compound & space group & method & remark & result \\
\hline
MoRh5Zn4 & P4/mmm & r²SCAN & - & colour CIELAB (L*) 80; colour CIELAB (a*) 0.00; colour CIELAB (b*) 2; colour CIELAB (C*) 2 \\
TlRbTe5 & Cm & HSE & - & calculated band gap 0.42 eV \\
V2(HPO4)3(PO4) & P1 & r2SCAN+U & - & electron density of states mass 2.3 m_e; effective density of conduction states at 300 K 8.8e+19 per cm³; distance to the next conduction band of its spin 0.06 eV; distance to the conduction bottom of the other spin 0.08 eV; hole mass 12 m_e; hole density of states mass 6.6 m_e \\
Ga2MnCl8 & Pc & r2SCAN+U+rVV10 & - & electrons per atom (filled shells, Mn 3d) 5.2; band centre from the valence band top (filled shells, Mn 3d) -2.66 eV; electrons per atom (filled shells, Ga 4s) 0.9; band centre from the valence band top (filled shells, Ga 4s) -8.10 eV; electrons per atom (filled shells, Ga 4p) 1.5; electrons per atom (filled shells, Cl 3p) 5.4 \\
V2Cr2GaSe8 & Imm2 & r²SCAN & - & mean Bader basin volume (Ga) 15.0 Å³; mean Bader basin volume (Cr) 10.6 Å³; mean Bader basin volume (V) 10.4 Å³; mean Bader basin volume (Se) 27.7 Å³ \\
IrIn2 & I4/mcm & r²SCAN & - & calculated band gap 0.00 eV \\
Sm2NdK3Te6 & C2/m & r2SCAN+rVV10 & - & volume 36.3 Å³/atom \\
Ru3CoCe2 & R-3m & r²SCAN & - & width of hyperbolic range 0.00 eV; mean interband ε2 from 800 to 2500 nm 69 \\
C13H11BrF3NO4 & P-1 & r2SCAN+rVV10 & - & electrons per atom (filled shells, C 2p) 2.5; band centre from the valence band top (filled shells, C 2p) -5.01 eV; electrons per atom (filled shells, H 1s) 0.7; band centre from the valence band top (filled shells, H 1s) -5.09 eV; electrons per atom (filled shells, O 2p) 4.5; band centre from the valence band top (filled shells, O 2p) -3.89 eV \\
MnCa2As2 & Ibam & r²SCAN & - & electron effective mass 0.68 m_e \\
SnY2LaC & P4/mmm & r²SCAN & metallic, and in good metals electrons carry most of the heat & bulk over shear modulus 1.39; longitudinal sound speed 5.08 km/s; transverse sound speed 3.08 km/s; mean sound speed 3.40 km/s; Debye temperature 345 K; minimum lattice thermal conductivity 0.73 W/(m K) \\
Y2VRu5Si2 & P4/mbm & r²SCAN & - & mean interband ε2 from 800 to 2500 nm 22 \\
Pt8La3Ge & R3m & r²SCAN & - & mean interband ε2 from 800 to 2500 nm 37 \\
pyrochlore bismuth platinate & - & r²SCAN & - & field gradient Vzz (Bi) -16.8 ×10²¹ V/m²; field gradient's asymmetry (Bi) 0.00; quadrupole coupling size (Bi) 171 MHz; highest NQR line (Bi) 28.5 MHz \\
CoSrKBr5 & C2/c & r2SCAN+U+rVV10 & - & mean Bader charge (K) 0.87 e; mean Bader charge (Sr) 1.59 e; mean Bader charge (Co) 1.11 e; mean Bader charge (Br) -0.71 e \\
V3CaO5 & P2_1/m & r²SCAN & - & Neel temperature 368 K; mean field temperature 544 K; Curie Weiss temperature -349 K; magnon bandwidth 145 meV; fastest magnon speed 33 km/s; slowest magnon speed 25 km/s \\